According to DFT-r2SCAN, an N dangling bond (backed by two Si) with added H near the interface of Si3N4 on the polar faces of GaN (interface 1, GaN (0001) (Ga face)/amorphous Si3N4, d = 5.4 Å into the Si3N4) (remark: one site in one model; a lower structure may be missing; not checked against measurements) has a binding energy (positive if bound) relative to interstitial H 1.8 Å into the amorphous Si3N4 (Fermi level at mid-gap of GaN) of 0.66 eV and a binding energy (positive if bound) relative to interstitial H 1.8 Å into the amorphous Si3N4 (Fermi level at the CBM of GaN) of 0.83 eV.